[optB88-vdW//rev-vdW-DF2] the reaction AlH(N(CH3)3)* → AlH* + N(CH3)3* on Al-terminated Al3Ti(110) (remark: this method puts whole depositions too far uphill): reaction energy (each species adsorbed separately) = -0.07 eV
[RPBE//rev-vdW-DF2] MoO2Cl2* + SiH3* → MoO2Cl* + SiH3Cl* on Mo(321) (remark: this method puts whole depositions too far uphill): reaction energy (each species adsorbed separately) = 1.11 eV
[rev-vdW-DF2] elementary step NH3* → NH2* + H* on Ru(0001) precovered with 1.9 cyclopentadienyl groups per nm², 1.59 nm² cell (remark: not checked against measurements): reaction energy (each species adsorbed separately) = -0.40 eV
[HSE06-D3(BJ)//r2SCAN+rVV10] NH2/NH-terminated amorphous Si3N4 (4.3 NH2/nm², 4.3 NH/nm²), reaction [C3H4F3S]* + MoCl5 → Cl* + [C3H4F3S]MoCl4 at a full inhibitor layer of CF3C2H4SH (bound by CF3C2H4SH + NH2* → C3H4SF3* + NH3; 3.4 per nm²), 1.16 nm² cell (remark: not checked against measurements; its edge-sharing tetrahedra may be unusually reactive; one patch of a glass that a learned potential made; the slab has a lower form): reaction energy (from the separated reactants to the adsorbed products) = -1.09 eV
[optB88-vdW//rev-vdW-DF2] surface step NH2* + O* → NH* + OH* on the Al/Ir-terminated (110) face of IrAl (remark: not checked against measurements): reaction energy (each species adsorbed separately) = 0.22 eV
[HSE06-D3(BJ)//r2SCAN+rVV10] hydroxylated monoclinic ZrO2(-111), with 4.5 bridging OH per nm², reaction OH* + Hacac → acac* + H2O (Hacac = acetylacetone (enol)), 1.33 nm² cell (remark: not checked against measurements): reaction energy (from the separated reactants to the adsorbed products) = -1.60 eV, reaction energy (from the separated reactants to the separated products) = -0.56 eV, reaction energy (from the separated reactants to the separated products, with the surface annealed) = -0.72 eV, desorption energy of the gaseous product = 1.05 eV
[HSE06-D3(BJ)//r2SCAN+rVV10 with a ωB97M-V cluster correction] otherwise H-covered Ge(110), reaction CH3* + H* → CH4(g) (recombinative desorption) at two bonded surface atoms (Ge-CH3 and Ge-H), 1.36 nm² cell (remark: not checked against measurements; the surface rearranged as it relaxed): reaction energy (to the separated products) = 1.09 eV, reaction energy (to the adsorbed products, before desorption) = 0.88 eV, desorption energy of the gaseous product = 0.20 eV
[HSE06-D3(BJ)//r2SCAN+rVV10] hydroxylated α-cristobalite SiO2(101) (single silanols, 4.9 OH/nm²), reaction O-SiH(NMe2)2* + NH2 → O-Si(NMe2)2* + NH3 (hydrogen abstraction by a radical; following O-H* + SiH(NMe2)3 → O-SiH(NMe2)2* + HNMe2; the grafted Si is bonded to one O of the surface), 1.63 nm² cell (remark: not checked against measurements): reaction energy (from the separated reactants to the separated products) = -0.73 eV, reaction energy (from the separated reactants to the adsorbed products, before desorption) = -1.31 eV, desorption energy of the gaseous product = 0.58 eV
[rev-vdW-DF2//r2SCAN+rVV10] bare W(110) slab, reaction Hf(NMe2)4 → Hf(NMe2)3* + NMe2* (Hf(NMe2)4 = tetrakis(dimethylamido)hafnium) at a full inhibitor layer of chlorotrimethylsilane (bound by SiMe3Cl → SiC3H9* + Cl*; 2.0 per nm²), 1.48 nm² cell (remark: not checked against measurements; a product has no bond to the surface, and might desorb; the inhibitors move aside, over an unknown barrier): reaction energy (from the separated reactants to the adsorbed products) = -0.93 eV
[r2SCAN+rVV10//rev-vdW-DF2] SiF3* → SiF2* + F* on the Si-terminated C54-TiSi2(111) surface (remark: not checked against measurements): reaction energy (each species adsorbed separately) = 0.57 eV
[RPBE//rev-vdW-DF2] the reaction SiHOC(CF3)(CHC(CF3)(O))* → hfac* + SiH* on Cu(111), hfac: hexafluoroacetylacetonate (remark: not checked against measurements): reaction energy (each species adsorbed separately) = -0.23 eV
[RPBE//rev-vdW-DF2] reaction Sc(cyclo[CCHCHCHCH])Cp2* → ScCp2* + cyclo[CCHCHCHCH]* on Al/Sc-terminated Al3Sc(111) (remark: this method puts whole depositions too far uphill; the surface itself rearranges): reaction energy (each species adsorbed separately) = 0.07 eV
[r2SCAN+rVV10] Si(100)-(2×1):Cl with one Cl per dimer atom, reaction Cl* + SiH3Cl → H* + SiH2Cl2, 1.18 nm² cell (remark: not checked against measurements): reaction energy (from the separated reactants to the adsorbed products) = -0.36 eV, reaction energy (from the separated reactants to the separated products) = -0.10 eV, desorption energy of the gaseous product = 0.26 eV
[HSE06-D3(BJ)//r2SCAN+rVV10] Cu2O(100) with 5.6 bridging OH per nm² (a model of copper's native oxide), reaction O-H* + MoF6 → O-MoF5* + HF, 1.43 nm² cell (remark: not checked against measurements; a structure isn't fully relaxed; its electronic state is in doubt): reaction energy (from the separated reactants to the separated products) = -1.37 eV, desorption energy of the gaseous product = 0.58 eV
[rev-vdW-DF2] CH3F* → CH3* + F* on Rh(111) (remark: not checked against measurements): reaction energy (each species adsorbed separately) = -0.42 eV
[r2SCAN on r2SCAN+rVV10 geometries] silicon-rich amorphous SiN:H containing 13 at.% hydrogen (modeled as Si52N56H16), reaction Si-N + HF → Si-F + H-N of one molecule with one Si-N bond, at one 1.71 Å bond picked as typical, with the attacked Si bonded to 1 H and 3 N, and the leaving N to 3 Si at angles of 115° and 118° to the bond (remark: the same calculation in r2SCAN+rVV10 missed its lab check on reaction energies; the glass is a bond-switching model; the attacked bond doesn't fully break): reaction energy (from the free gas and the empty glass, negative if favourable) = 0.95 eV
[r2SCAN+rVV10//rev-vdW-DF2] decomposition of chemisorbed or physisorbed CH3 to surface-bound CH2 and H on Ni/Si-terminated NiSi(111) (remark: not checked against measurements): reaction energy (each species adsorbed separately) = 0.06 eV
[rev-vdW-DF2] the reaction SiI3N(CH3)2* → N(CH3)2* + SiI3* on Si-terminated ZrSi2(021) (axes c < a < b) (remark: not checked against measurements): reaction energy (each species adsorbed separately) = -1.38 eV
[r2SCAN+rVV10//rev-vdW-DF2] ligand dissociation Ir(CF3C(O)CC(CF3)O)(CO)2* → Ir(CO)2* + CF3C(O)CC(CF3)O* on the (111) facet of Ir (remark: this method puts whole depositions too far uphill): reaction energy (each species adsorbed separately) = 0.22 eV
[optB88-vdW//rev-vdW-DF2] decomposition of chemisorbed or physisorbed CHC to surface-bound C2 and H on Al/Ni-terminated NiAl(110) (remark: not checked against measurements): reaction energy (each species adsorbed separately) = 0.30 eV
[rev-vdW-DF2] MoO* → Mo* + O* on Si-terminated tetragonal MoSi2(112) (remark: this method puts whole depositions too far uphill): reaction energy (each species adsorbed separately) = 0.44 eV
[RPBE//r2SCAN+rVV10] Pt(111) with 0.9 F per nm² on its terrace, etch step *PtF + *F → PtF2(g) (the Pt is an adatom, and takes F from the terrace), 1.07 nm² cell (remark: not checked against measurements; its electronic state is in doubt; the product is barely a minimum): reaction energy (to the adsorbed products, before desorption) = 0.10 eV
[r2SCAN+rVV10] MgSiO3 (amorphous), reaction Si-O + HF → Si-F + H-O of one molecule with one Si-O bond, at one 1.62 Å bond picked as typical, with the attacked Si bonded to 4 O, and the leaving O to 1 Si and 2 Mg at angles of 98° and 130° to the bond (remark: this method missed its lab check on reaction energies; a learned potential made the glass; other bonds change too; the search is unsure in glasses with a metal): reaction energy (from the free gas and the empty glass, negative if favourable) = -0.22 eV
[optB88-vdW//rev-vdW-DF2] surface reaction Si3H8* → SiH3SiHSiH3* + H* on the Si-terminated PtSi(011) surface (axes b < a < c) (remark: not checked against measurements): reaction energy (each species adsorbed separately) = -1.42 eV
[r2SCAN+rVV10] bare TiN(100), reaction Zr(NMe2)4 → C8H23N4Zr* + H* (by C-H scission, on the surface's metal atoms; Zr(NMe2)4 = tetrakis(dimethylamido)zirconium), 1.16 nm² cell (remark: not checked against measurements): reaction energy (from the separated reactants to the adsorbed products) = -3.23 eV
[rev-vdW-DF2] reaction Cu(hfac)2* → Cu(hfac)* + hfac* on Al-terminated θ-CuAl2(001), hfac: hexafluoroacetylacetonate (remark: this method puts whole depositions too far uphill; the surface itself rearranges): reaction energy (each species adsorbed separately) = -1.25 eV
[rev-vdW-DF2] the reaction Al(N(CH3)2)2(EtCp)* → Al(N(CH3)2)2* + (EtCp)* on Al/Co-terminated CoAl(110) (remark: this method puts whole depositions too far uphill): reaction energy (each species adsorbed separately) = -0.18 eV
[optB88-vdW//rev-vdW-DF2] reaction Ni(iPr-amd)2* → Ni(CH3CH(CH3)NC(CH2)NCH(CH3)CH3)(iPr-amd)* + H* on Si-terminated NiSi2(111), iPr-amd: N,N'-diisopropylacetamidinate (remark: this method puts whole depositions too far uphill): reaction energy (each species adsorbed separately) = -0.47 eV
[RPBE//rev-vdW-DF2] the reaction C6H6* → cyclo[CCHCHCHCHCH]* + H* on Si-terminated TiSi(210) (axes b < c < a) (remark: not checked against measurements): reaction energy (each species adsorbed separately) = 0.58 eV
[rev-vdW-DF2] Ta(CH2)(CH3)* → Ta(CH3)* + CH2* on Si-terminated TaSi2(10-12) (remark: this method puts whole depositions too far uphill; the surface itself rearranges): reaction energy (each species adsorbed separately) = 0.03 eV
[r2SCAN+rVV10] amorphous Al2O3 with 7.2×10¹⁴ OH/cm², reaction O-H* + PH2(tBu) → O-PH2* + isobutane (PH2(tBu) = (tert-butyl)phosphine), 1.11 nm² cell (remark: not checked against measurements; one patch of a glass that a learned potential made; other bonds change too; the slab has a lower form): reaction energy (from the separated reactants to the adsorbed products) = -1.02 eV, reaction energy (from the separated reactants to the separated products) = -0.61 eV, desorption energy of the gaseous product = 0.41 eV
[r2SCAN+rVV10//rev-vdW-DF2] reaction Ta(N(CH3)2)3N* → Ta(N(CH3)2)3* + N* on N-terminated ε-TaN(10-11) (remark: this method puts whole depositions too far uphill): reaction energy (each species adsorbed separately) = 0.79 eV